Simulation summary

With transition-state theory on r²SCAN+rVV10, we obtain for the reaction CCTBA → C12H9Co2O6* + H* (by C-H scission; CCTBA = dicobalt hexacarbonyl tert-butylacetylene) on bare Co(0001) surface (1.47 nm² supercell, gas pressure 10 Pa) (remark: this method missed its lab check on sticking probabilities; with estimated vibrations) an Arrhenius activation energy E_a with the adsorbed state as initial state, T = 250 °C of 0.33 eV, a log10 of the pre-exponential factor for the reaction from the adsorbed state in s⁻¹ at 250 °C of 13.0, a lg(k/s⁻¹) for the reaction starting from the adsorbed state, 250 °C of 9.8, a log10 k_r (reverse reaction, k_r in s⁻¹) at 250 °C of 3.6 and a log10 γ (γ = reaction probability per collision) at 250 °C of 0.0. With transition-state theory on ωB97M-V//r²SCAN+rVV10, we obtain for the reaction O-H* + Ru(EtCp)2 → O-Ru(EtCp)* + EtCpH (Ru(EtCp)2 = bis(ethylcyclopentadienyl)ruthenium) at a full inhibitor layer of trimethoxy(phenyl)silane (bound by SiPh(OMe)3 + H* → SiC8H11O2* + CH4O; 2.1 per nm²), less one molecule per cell, on amorphous SiO2 with 4.1 OH/nm² (1.45 nm² supercell, gas pressure 10 Pa) (remark: not checked against measurements; one patch of a glass that a learned potential made; the product can fall back, so it assumes a further step that takes 1 s; the reference layer relaxed to a lower form; the slab has a lower form; with estimated vibrations) a log10 of the site-normalised net rate (s⁻¹) at 250 °C, parallel reactions not considered of -15.3 and a log10 of the site-normalised net rate (s⁻¹) at 350 °C, parallel reactions not considered of -12.2. With transition-state theory on optB88-vdW//r²SCAN+rVV10, we obtain for the reaction Ru(PhEt)(Et-chd) → C16H21Ru* + H* (by C-H scission; Ru(PhEt)(Et-chd) = (1-ethyl-1,4-cyclohexadiene)(ethylbenzene)ruthenium) on bare Cu(111) surface (1.48 nm² supercell, gas pressure 10 Pa) (remark: r2SCAN+rVV10 missed its lab check on sticking probabilities; a lower path may exist; with estimated vibrations) a lg(k/s⁻¹) for the reaction starting from the adsorbed state, 250 °C of 0.2. Calculations on the reaction [C4H9S]* + MoO2Cl2 → Cl* + [C4H9S]MoO2Cl at a full inhibitor layer of butanethiol (bound by BuSH + OH* → C4H9S* + H2O; 3.8 per nm²) on m-HfO2(-111) with surface hydroxyls present as bridging OH (2.3 nm⁻²) and terminal OH (2.3 nm⁻²) (1.31 nm² supercell, gas pressure 10 Pa) with transition-state theory on r²SCAN+rVV10 (remark: not checked against measurements; a higher saddle may lie on the way; no saddle was found; the products lie above the transition state; with estimated vibrations) yield a log10 γ (γ = reaction probability per collision) at 400 °C of -1.3. Calculations on the reaction Mo(CO)6 → Mo(CO)5* + CO* at a full inhibitor layer of benzenethiol (bound by PhSH → C6H5S* + ½ H2; 2.8 per nm²) on bare TiN(100) (1.78 nm² cell, gas at 10 Pa) with transition-state theory on optB88-vdW//r²SCAN+rVV10 (remark: not checked against measurements; from a constrained structure, not a true saddle; its electronic state is in doubt; the inhibitors move aside, over an unknown barrier; the product can fall back, so it assumes a further step that takes 1 s; with estimated vibrations) yield a log10 of the site-normalised net rate (s⁻¹) at 150 °C, parallel reactions not considered of -16.1, a log10 of the site-normalised net rate (s⁻¹) at 250 °C, parallel reactions not considered of -16.1 and a log10 of the site-normalised net rate (s⁻¹) at 350 °C, parallel reactions not considered of -16.0. Calculations on the reaction Hf(NMe2)4 → HfC8H24N4(H)* (in which its N bonds to the surface's H, with what it took from the surface in brackets; Hf(NMe2)4 = tetrakis(dimethylamido)hafnium) on Ru(0001), with a full layer of H in fcc hollows (1.01 nm² cell, gas at 10 Pa) with transition-state theory on rev-vdW-DF2//r²SCAN+rVV10 (remark: this method missed its lab check on sticking probabilities; another reaction may be faster; the product can fall back, so it assumes a further step that takes 1 s) yield a log10 of the site-normalised net rate (s⁻¹) at 150 °C, parallel reactions not considered of -4.4, a log10 of the site-normalised net rate (s⁻¹) at 250 °C, parallel reactions not considered of -6.8, a log10 of the site-normalised net rate (s⁻¹) at 350 °C, parallel reactions not considered of -8.4 and a log10 of the site-normalised net rate (s⁻¹) at 450 °C, parallel reactions not considered of -9.5. Calculations on the reaction Mo(cht)(CO)3 → C10H7MoO3* + H* (by C-H scission, on the surface's metal atoms; Mo(cht)(CO)3 = tricarbonyl(cycloheptatriene)molybdenum) on bare cubic TaN(100), distorted (cell footprint 1.54 nm²) with rev-vdW-DF2//r²SCAN+rVV10 (remark: not checked against measurements; its electronic state is in doubt; the ideal slab's distortion is peculiar to this cell) yield a reaction energy from the separated reactants to the adsorbed products of -3.22 eV. With r²SCAN+rVV10, we obtain for the reaction O-H* + HfCl4 → O-HfCl3* + HCl at a full inhibitor layer of (dimethylamino)trimethylsilane (bound by SiMe3(NMe2) + H* → SiC3H9* + C2H7N; 3.4 per nm²), less one molecule per cell, on OH- and H-passivated Si(100)-(2×1) with one of each on every dimer and the OH groups lined up on a single side of the row (cell footprint 1.18 nm²) (remark: not checked against measurements; from a constrained structure, not a true saddle) an apparent activation energy relative to the separated reactants of 0.03 eV, a reaction barrier from the adsorbed state of 1.02 eV and a change in transition-state energy due to the inhibitor (inhibited − uninhibited, most favorable site on each) of 0.60 eV. With r²SCAN+rVV10, we obtain for the reaction C2F3O* + H2 → C2HF3O + H* at a full inhibitor layer of CF3COOH (bound by CF3COOH → C2OF3* + O* + ½ H2; 3.9 per nm²) on bare Mo(110) surface (cell footprint 1.54 nm²) (remark: this method missed its lab check on layers' densities and losses; a lower path may exist) an apparent activation energy relative to the separated reactants of 0.15 eV and a largest barrier from any local minimum along the path of 0.10 eV. Calculations on MoO2Cl2 adsorbed on a full inhibitor layer of butanethiol (bound by BuSH + OH* → C4H9S* + H2O; 5.5 per nm²) on hydroxylated wurtzite ZnO(0001), with 5.6 bridging OH per nm² (1.44 nm² cell) with r²SCAN+rVV10 (remark: the polar slab has an unscreened field) yield a nearest-neighbor distance from the molecule's Mo to inhibitor H of 3.01 Å, a precursor Mo height above the top non-hydrogen atom of the undisturbed layer of 2.2 Å and a total Bader charge of the adsorbed molecule of -0.01 e. Calculations on tetrakis(dimethylamido)hafnium adsorbed on a full inhibitor layer of phenol (bound by phenol → C6H5O* + ½ H2; 2.7 per nm²), less one molecule per cell, on bare W(110) surface (1.48 nm² supercell, gas pressure 10 Pa) with transition-state theory on optB88-vdW//r²SCAN+rVV10 (remark: not checked against measurements; its electronic state is in doubt; with estimated vibrations) yield a log10 of the equilibrium site occupancy (fraction of sites) by the intact molecule at 250 °C, neglecting reactions of -5.1. With optB88-vdW//r²SCAN+rVV10, we obtain for HfCl4 adsorbed on β-Si3N4(0001) with 6.0 Cl and 6.0 NH per nm² (1.50 nm² cell) (remark: not checked against measurements) a molecular adsorption energy, E(surface + molecule) − E(surface) − E(molecule) of -0.44 eV.